Computed values

1. Σ7 (321) symmetric tilt boundary about [-111] in CsCl-type RuAl with phosphorus in place of aluminum, solute coverage 3.0 atoms/nm²: DFT-r2SCAN closest P-Ru approach 2.29 Å, closest P-Al approach 2.74 Å, Bader charge on the phosphorus solute -0.26 e, expansion normal to the boundary relative to the clean boundary -0.07 Å